compound; space group; functional; remark; ratio of bulk to shear moduli (K/G); longitudinal sound velocity [km/s]; transverse wave speed cT [km/s]; average acoustic velocity [km/s]; Debye temperature (ΘD) [K]; κ_min [W/(m K)]
trigonal MnAuSn₂; P3̄m1; r2SCAN; metallic, and in good metals electrons carry most of the heat; 2.23; 3.51; 1.86; 2.08; 221; 0.51
orthorhombic Ti₂O₃F; Pnnm; r2SCAN+U; -; 1.93; 9.28; 5.14; 5.72; 776; 2.3
triclinic YPSe₂S₂; P1̄; r2SCAN+rVV10; -; 1.90; 3.25; 1.80; 2.01; 205; 0.45
orthorhombic Y₄RhPt₃; Pmm2; r2SCAN; metallic, and in good metals electrons carry most of the heat; 3.59; 3.85; 1.74; 1.96; 208; 0.52